Calculated properties

Q: What does PBE0-D3(BJ)//ωB97X-D3(BJ) give for the gas-phase dissociative electron attachment e⁻ + CrCp(CO)2(NO) → CrCp(CO)(NO)⁻ + CO (remark: not checked against measurements; the double hybrid and the other functionals disagree)?
A: The thermodynamic threshold (T = 0 K) is 0.37 eV.

Task: estimate the CCSD(T)//ωB97X-D3(BJ) result for the gas-phase ion-pair formation e⁻ + triaz → CH3CHNNNCH(CH3)2⁺ + CH3⁻ + e⁻ (parent molecule: the neutral radical of the 1,3-diisopropyltriazenido ligand) (remark: not checked against measurements).
Answer: thermodynamic threshold (T = 0 K) 9.26 eV

Q: What does r²SCAN-D4//ωB97X-D3(BJ) give for the gas-phase ion-pair formation e⁻ + NbCl4(OtBu) → NbCl3(OtBu)⁺ + Cl⁻ + e⁻ (remark: not checked against measurements)?
A: The thermodynamic threshold (T = 0 K) is 6.38 eV.

Task: estimate the PBE0-D3(BJ)//ωB97X-D3(BJ) result for the gas-phase ion-pair formation e⁻ + Nb(NMe2) → Nb⁻ + NMe2⁺ (rearranged) + e⁻ (remark: not checked against measurements; an atom's spin-orbit lowering may be too small).
Answer: thermodynamic threshold (T = 0 K) 8.77 eV

Task: estimate the PBE0-D3(BJ)//ωB97X-D3(BJ) result for the gas-phase dissociative ionization e⁻ + ScCl3(NMe3) → ScCl2(NMe3) + Cl⁺ + 2 e⁻ (remark: not checked against measurements).
Answer: thermodynamic threshold (T = 0 K) 18.31 eV

Task: estimate the ωB97M-V//ωB97X-D3(BJ) result for the gas-phase dissociative electron attachment e⁻ + Cr(CO)5(NCMe) → Cr(CO)5⁻ + MeCN (NCMe: acetonitrile) (remark: not checked against measurements).
Answer: thermodynamic threshold (T = 0 K) -0.68 eV

Task: estimate the CCSD(T)//ωB97X-D3(BJ) result for the gas-phase dissociative electron attachment e⁻ + Ir(NMe2)2 → Ir(NMe2) + NMe2⁻ (remark: not checked against measurements).
Answer: thermodynamic threshold (T = 0 K) 3.09 eV

Task: estimate the B2GP-PLYP-D3(BJ)//ωB97X-D3(BJ) result for the gas-phase ion-pair formation e⁻ + Sn(NMe2)4 → Sn(NMe2)3⁻ + NMe2⁺ (rearranged) + e⁻ (remark: not checked against measurements).
Answer: thermodynamic threshold (T = 0 K) 5.91 eV

Q: What does ωB97M-V//ωB97X-D3(BJ) give for the gas-phase dissociative ionization e⁻ + GaH2(SMe) → GaH2 + SMe⁺ (rearranged) + 2 e⁻ (remark: not checked against measurements)?
A: The thermodynamic threshold (T = 0 K) is 11.38 eV.

Q: What does r²SCAN-D4//ωB97X-D3(BJ) give for the gas-phase dissociative ionization e⁻ + Cu(nacnac)(N2) → Cu(N2) + nacnac⁺ (rearranged) + 2 e⁻ (nacnac: N,N'-dimethyl-2,4-pentanediiminato) (remark: not checked against measurements; a ligand is only loosely held, with no true bond)?
A: The thermodynamic threshold (T = 0 K) is 9.15 eV.

Q: What does CCSD(T)//ωB97X-D3(BJ) give for the gas-phase ion-pair formation e⁻ + SeCl(OtBu) → Se(OtBu)⁺ + Cl⁻ + e⁻ (remark: not checked against measurements)?
A: The thermodynamic threshold (T = 0 K) is 7.33 eV.

Q: What does B2GP-PLYP-D3(BJ)//ωB97X-D3(BJ) give for the gas-phase dissociative ionization e⁻ + Mg(EtCp)F → Mg(EtCp)⁺ + F + 2 e⁻ (remark: not checked against measurements)?
A: The thermodynamic threshold (T = 0 K) is 12.49 eV.

Task: estimate the CCSD(T)//ωB97X-D3(BJ) result for the gas-phase dissociative ionization e⁻ + HfCp(NMe2) → HfCp + NMe2⁺ (rearranged) + 2 e⁻ (remark: not checked against measurements; spin-contaminated).
Answer: thermodynamic threshold (T = 0 K) 9.55 eV

Task: estimate the CCSD(T)//ωB97X-D3(BJ) result for the gas-phase dissociative ionization e⁻ + SeH(SMe) → SeH + SMe⁺ (rearranged) + 2 e⁻ (remark: not checked against measurements).
Answer: thermodynamic threshold (T = 0 K) 10.18 eV

Q: What does B2GP-PLYP-D3(BJ)//ωB97X-D3(BJ) give for the gas-phase dissociative ionization e⁻ + SbMe2(OiPr) → SbMe2⁺ + OiPr + 2 e⁻ (remark: not checked against measurements)?
A: The thermodynamic threshold (T = 0 K) is 10.56 eV.

Task: estimate the r²SCAN-D4//ωB97X-D3(BJ) result for the gas-phase dissociative ionization e⁻ + NiCl2(tmeda) → NiCl(tmeda)⁺ + Cl + 2 e⁻ (tmeda: tetramethylethylenediamine) (remark: not checked against measurements).
Answer: thermodynamic threshold (T = 0 K) 9.67 eV

Task: estimate the CCSD(T)//ωB97X-D3(BJ) result for the gas-phase ion-pair formation e⁻ + WCp(NO) → WCp⁺ + NO⁻ + e⁻ (remark: not checked against measurements; some of this molecule's thresholds have a large triples correction; a ground state's spin is unsure).
Answer: thermodynamic threshold (T = 0 K) 10.12 eV

Task: estimate the PBE0-D3(BJ)//ωB97X-D3(BJ) result for the gas-phase dissociative ionization e⁻ + RhCp(vtms) → RhCp + SiMe3(vinyl)⁺ + 2 e⁻ (vtms: vinyltrimethylsilane) (remark: not checked against measurements).
Answer: thermodynamic threshold (T = 0 K) 11.20 eV

Q: What does PBE0-D3(BJ)//ωB97X-D3(BJ) give for the dipolar dissociation (DD) of an isolated GaCl2(NiPr2) molecule by electron impact to give GaCl2⁻ and isomerized NiPr2⁺ (remark: not checked against measurements)?
A: The thermodynamic threshold (T = 0 K) is 4.66 eV.

Task: estimate the B2GP-PLYP-D3(BJ)//ωB97X-D3(BJ) result for the gas-phase dissociative ionization e⁻ + NbF5(OMe2) → NbF4(OMe2)⁺ + F + 2 e⁻ (remark: not checked against measurements).
Answer: thermodynamic threshold (T = 0 K) 12.36 eV

Q: What does PBE0-D3(BJ)//ωB97X-D3(BJ) give for the gas-phase dissociative ionization e⁻ + Te(OH)(OtBu) → Te(OH) + OtBu⁺ (rearranged) + 2 e⁻ (remark: not checked against measurements)?
A: The thermodynamic threshold (T = 0 K) is 8.25 eV.

Task: estimate the PBE0-D3(BJ)//ωB97X-D3(BJ) result for the gas-phase dissociative ionization e⁻ + BMe2(CH2SiMe3) → BMe(CH2SiMe3) + CH3⁺ + 2 e⁻ (remark: not checked against measurements).
Answer: thermodynamic threshold (T = 0 K) 14.26 eV

Task: estimate the CCSD(T)//ωB97X-D3(BJ) result for the gas-phase ion-pair formation e⁻ + Ge(OH)(Me-amd) → Ge(OH)⁺ + Me-amd⁻ + e⁻ (Me-amd: N,N'-dimethylacetamidinato) (remark: not checked against measurements).
Answer: thermodynamic threshold (T = 0 K) 8.84 eV

Task: estimate the r²SCAN-D4//ωB97X-D3(BJ) result for the gas-phase dissociative electron attachment e⁻ + Se(NH2)(NHtBu) → Se(NH2)⁻ + NHtBu (remark: not checked against measurements).
Answer: thermodynamic threshold (T = 0 K) 0.71 eV

Q: What does B2GP-PLYP-D3(BJ)//ωB97X-D3(BJ) give for the gas-phase dissociative ionization e⁻ + MnCp(CO)2(OH2) → MnCp(CO)(OH2) + CO⁺ + 2 e⁻ (remark: not checked against measurements; the double hybrid and the other functionals disagree; a ground state's spin is unsure; spin-contaminated)?
A: The thermodynamic threshold (T = 0 K) is 16.61 eV.

Q: What does PBE0-D3(BJ)//ωB97X-D3(BJ) give for the gas-phase dissociative ionization e⁻ + Hf(GeH3)(NMe2)3 → Hf(GeH3)(NMe2)2 + NMe2⁺ (rearranged) + 2 e⁻ (remark: not checked against measurements)?
A: The thermodynamic threshold (T = 0 K) is 10.12 eV.

Task: estimate the r²SCAN-D4//ωB97X-D3(BJ) result for the gas-phase dissociative ionization e⁻ + NbF5(NMe3) → NbF4(NMe3) + F⁺ + 2 e⁻ (remark: not checked against measurements).
Answer: thermodynamic threshold (T = 0 K) 23.15 eV

Task: estimate the CCSD(T)//ωB97X-D3(BJ) result for the gas-phase dissociative ionization e⁻ + GaMe3(NCMe) → GaMe3⁺ + MeCN + 2 e⁻ (NCMe: acetonitrile) (remark: not checked against measurements).
Answer: thermodynamic threshold (T = 0 K) 9.13 eV

Task: estimate the ωB97M-V//ωB97X-D3(BJ) result for the gas-phase dissociative ionization e⁻ + Ru(CO)(tBu-dad) → Ru(CO) + tBu-dad⁺ + 2 e⁻ (tBu-dad: 1,4-di-tert-butyl-1,4-diazabutadiene) (remark: not checked against measurements; a ground state's spin is unsure).
Answer: thermodynamic threshold (T = 0 K) 10.79 eV

Q: What does PBE0-D3(BJ)//ωB97X-D3(BJ) give for the gas-phase dissociative electron attachment e⁻ + PMe2(NiPr2) → PMe(NiPr2)⁻ + CH3 (remark: not checked against measurements)?
A: The thermodynamic threshold (T = 0 K) is 2.39 eV.

Task: estimate the B2GP-PLYP-D3(BJ)//ωB97X-D3(BJ) result for the gas-phase dissociative electron attachment e⁻ + Fe(dmbd)(CO)3 → Fe(CO)3⁻ + dmbd (dmbd: 2,3-dimethylbutadiene) (remark: not checked against measurements; the double hybrid and the other functionals disagree; a ground state's spin is unsure; spin-contaminated).
Answer: thermodynamic threshold (T = 0 K) 2.32 eV

Q: What does CCSD(T)//ωB97X-D3(BJ) give for the gas-phase dissociative ionization e⁻ + Ta(vinyl)Cl4 → Ta(vinyl)Cl3⁺ + Cl + 2 e⁻ (remark: not checked against measurements)?
A: The thermodynamic threshold (T = 0 K) is 10.57 eV.